DFT results

- isolated K⁰–La⁰ atom pair, lowest-energy electronic solution found: scalar-relativistic r²SCAN highest occupied orbital energy (0.25 Å apart) -5.63 eV, highest occupied orbital energy (0.3 Å apart) -4.80 eV, highest occupied orbital energy (0.35 Å apart) -4.45 eV, highest occupied orbital energy (0.4 Å apart) -3.59 eV, highest occupied orbital energy (0.45 Å apart) -3.76 eV, highest occupied orbital energy (0.5 Å apart) -2.10 eV
- an isolated pair of neutral Zn and Sn atoms, lowest electronic state found: scalar-relativistic r²SCAN highest occupied orbital energy (2.2 Å apart) -4.73 eV, highest occupied orbital energy (2.4 Å apart) -4.57 eV
- isolated Cl⁰–Br⁰ atom pair, lowest-energy electronic solution found: scalar-relativistic r²SCAN highest occupied orbital energy (1.8 Å apart) -6.52 eV, highest occupied orbital energy (2 Å apart) -7.04 eV
- isolated Ga⁰–W⁰ atom pair, lowest-energy electronic solution found: scalar-relativistic r²SCAN highest occupied orbital energy (0.8 Å apart) -4.64 eV, highest occupied orbital energy (0.9 Å apart) -4.93 eV, highest occupied orbital energy (1 Å apart) -4.61 eV, highest occupied orbital energy (1.1 Å apart) -4.84 eV, highest occupied orbital energy (1.2 Å apart) -4.86 eV, highest occupied orbital energy (1.3 Å apart) -4.91 eV
- an isolated pair of neutral V and Se atoms, lowest electronic state found: scalar-relativistic r²SCAN highest occupied orbital energy (0.25 Å apart) -2.33 eV, highest occupied orbital energy (0.3 Å apart) -2.73 eV, highest occupied orbital energy (0.35 Å apart) -2.80 eV, highest occupied orbital energy (0.4 Å apart) -3.98 eV, highest occupied orbital energy (0.45 Å apart) -4.02 eV, highest occupied orbital energy (0.5 Å apart) -3.92 eV
- an isolated pair of neutral Ca and Pd atoms, lowest electronic state found: scalar-relativistic r²SCAN highest occupied orbital energy (2 Å apart) -3.93 eV
- isolated Be⁰–As⁰ atom pair, lowest-energy electronic solution found: scalar-relativistic r²SCAN highest occupied orbital energy (0.1 Å apart) -2.33 eV, highest occupied orbital energy (0.125 Å apart) -2.20 eV, highest occupied orbital energy (0.15 Å apart) -2.27 eV, highest occupied orbital energy (0.2 Å apart) -2.46 eV, highest occupied orbital energy (0.25 Å apart) -2.49 eV, highest occupied orbital energy (0.3 Å apart) -2.50 eV
- an isolated pair of neutral Fe and Mo atoms, lowest electronic state found: scalar-relativistic r²SCAN highest occupied orbital energy (2 Å apart) -3.55 eV
- isolated Na⁰–Ba⁰ atom pair, lowest-energy electronic solution found: scalar-relativistic r²SCAN highest occupied orbital energy (1.8 Å apart) -2.78 eV, highest occupied orbital energy (2 Å apart) -2.85 eV, highest occupied orbital energy (2.2 Å apart) -2.85 eV, highest occupied orbital energy (2.4 Å apart) -2.75 eV, highest occupied orbital energy (2.6 Å apart) -2.60 eV, highest occupied orbital energy (2.8 Å apart) -2.44 eV
- an isolated pair of neutral Si and S atoms, lowest electronic state found: scalar-relativistic r²SCAN highest occupied orbital energy (0.9 Å apart) -3.82 eV, highest occupied orbital energy (1 Å apart) -4.09 eV, highest occupied orbital energy (1.1 Å apart) -4.62 eV, highest occupied orbital energy (1.2 Å apart) -5.22 eV, highest occupied orbital energy (1.3 Å apart) -5.72 eV, highest occupied orbital energy (1.4 Å apart) -6.10 eV
- isolated La⁰–Lu⁰ atom pair, lowest-energy electronic solution found: scalar-relativistic r²SCAN highest occupied orbital energy (1.5 Å apart) -3.41 eV, highest occupied orbital energy (1.6 Å apart) -2.99 eV, highest occupied orbital energy (1.8 Å apart) -2.53 eV, highest occupied orbital energy (2 Å apart) -2.55 eV, highest occupied orbital energy (2.2 Å apart) -2.74 eV, highest occupied orbital energy (2.4 Å apart) -2.86 eV
- isolated Br⁰–Os⁰ atom pair, lowest-energy electronic solution found: scalar-relativistic r²SCAN highest occupied orbital energy (0.35 Å apart) -3.45 eV, highest occupied orbital energy (0.4 Å apart) -3.99 eV, highest occupied orbital energy (0.45 Å apart) -4.80 eV, highest occupied orbital energy (0.5 Å apart) -4.64 eV, highest occupied orbital energy (0.6 Å apart) -4.51 eV, highest occupied orbital energy (0.7 Å apart) -4.59 eV